Computed values

Calculations on the Sc-Ni-In compound ScNi<sub>4</sub>In (F-43m) with r²SCAN yield a ρ of 8.21 g cm⁻³, a formation energy with respect to competing phases of -54 meV atom⁻¹, a cohesive energy (E<sub>coh</sub>) of 4.57 eV per atom and a Fermi-level density of states of 0.74 per eV per atom.

With r²SCAN, we obtain for Na2VO3 (C2/c) a ρ of 3.74 g cm⁻³, a formation energy with respect to competing phases of 72 meV atom⁻¹ and a cohesive energy (E<sub>coh</sub>) of 4.85 eV per atom.